DFT results

Crystal & Space group & Case & Theory & Remark & Result & observed \\
\hline
CoCu & P$\bar{6}$m2 & - & PBE & - & net moment 0.80 μB/atom & - \\
SrCaZn$_{4}$P$_{4}$ & C2/m & (010) surface, 8.0-Å-thick slab & HSE06@PBE & - & calculated band gap 2.04 eV & - \\
Ga5AlN6 & P3m1 & P substituting for N (site 2 of 6), 1 in 24 & PET-OMAD-S (machine-learned potential) & - & substitution energy 2.62 eV & - \\
HfSiC$_{2}$ & P6$_{3}$mc & neutral Si antisite on the C site (next to 1 Hf and 3 Si), 32 atoms per supercell, pure elements as reference & PBEsol & - & defect formation energy 0.74 eV & - \\
Fe$_{2}$Si & P$\bar{3}$m1 & - & MACE-MPA-0 (machine-learned potential) & - & volume 11.0 Å³/atom & - \\
CoAgAl2 & P4mm & (110) surface, 6.8 Å film & MACE-MPA-0 (machine-learned potential) & - & surface energy 1.02 J/m2 & - \\
Ga$_{5}$AlP$_{4}$As$_{2}$ & P3m1 & substitutional Hg impurity at the Ga site (site 3 of 5), 1 in every 15 substituted & PBEsol+D3(BJ) & doubtful: it includes the strain energy of another functional's geometry & substitution energy 1.30 eV & - \\
MoNbS$_{4}$ & P$\bar{6}$m2 & neutral vacancy on the S sublattice (next to 3 Nb), 24 atoms per supercell, pure elements as reference & PBE+D3(BJ) & - & defect formation energy 2.79 eV & - \\
VS$_{2}$ & P6$_{3}$/mmc & neutral F interstitial, simulation box of 24 atoms & LDA & - & density of states within about 0.4 eV of the Fermi level 0.535 states/eV per atom; spin polarisation near the Fermi level -5.81 %; net spin moment of the cell 2.243 μB; largest spin moment on one atom 0.622 μB & - \\
BVO$_{4}$ & I$\bar{4}$ & substitutional F impurity at the O site, 1 in every 16 substituted & PBEsol & - & lattice constant a 4.891 Å; lattice constant c 7.309 Å; mean distance from the doped site to its nearest neighbour 1.591 Å & - \\
WMoTe$_{4}$ & Pmmn & - & rev-vdW-DF2 & - & energy of formation -0.16 eV/atom & - \\
Ti$_{4}$NbN$_{5}$ & C2/m & substitutional S impurity at the N site (next to 2 Nb and 4 Ti), 1 in every 15 substituted & PBEsol & - & substitution energy 2.90 eV & - \\
La3Al11 & C2/m & Ge substituting for Al (12-fold site), 1 in 22 & r2SCAN & - & density of states within about 0.4 eV of the Fermi level 0.371 states/eV per atom & - \\
Ag$_{2}$HgSiTe$_{4}$ & I$\bar{4}$2m & (100) surface, 15.7-Å-thick slab & PBEsol & - & calculated band gap 0.68 eV & - \\
TiMo & Cmmm & (100) surface, 7.9-Å-thick slab & EAM (force field) & - & surface energy 2.02 J/m2 & - \\
K & - & (001) film, about 8 Å thick, with Pb for the outermost K & PW91 & - & work function 4.31 eV & - \\
BAs & P63/mmc & sheet, 2 layers & HSEsol & - & calculated band gap 0.63 eV & bulk BAs (cubic, F-43m): band gap = 1.81 eV \\
AlBNSb & R3m & (11$\bar{2}$0) surface, 6.8-Å-thick slab & LDA & doubtful: it includes the strain energy of another functional's geometry & surface energy 0.68 J/m2 & - \\
SrTiGeO$_{5}$ & P2$_{1}$/c & - & RPBE & - & calculated widest gap near the Fermi level 3.017 eV; calculated gap between filled and empty levels 3.017 eV & - \\
Tl3Pb & P63/mmc & (0001) surface, 8.4 Å film & LDA & - & work function 3.98 eV & - \\
Ti$_{3}$Nb$_{3}$Al$_{2}$C$_{4}$ & P3m1 & substitutional Sc impurity at the Ti site (site 2 of 3), doped with 16.7% scandium & PBE & - & density of states within about 0.4 eV of the Fermi level 0.324 states/eV per atom & - \\
Mo$_{2}$Pt$_{2}$SSe$_{4}$Te$_{3}$ & Pm & - & rev-vdW-DF2 & - & density 8.022 g/cm³; mean distance to the nearest neighbour 2.551 Å; lattice constant a 6.060 Å; lattice constant b 3.533 Å; lattice constant c 12.76 Å; β of the conventional cell 95.69 ° & - \\
SnPbSe$_{2}$ & P4/mmm & - & PET-MAD-S 1.6 (machine-learned potential) & - & bulk modulus 48 GPa & - \\
Heusler TiRu$_{2}$Al & - & (110) surface, 6.4-Å-thick slab & optB88-vdW & - & work function 4.55 eV & - \\